DFT results

Formula  Space group  Theory  Remark  Energy of mixing from CaMg2Sb2 and SrMg2Sb2 in the P-3m1 structure [meV/atom]
trigonal Mg₆Ca₂SrSb₆  P-31m  HSE  doubtful: it includes the strain energy of another functional's geometry  3.476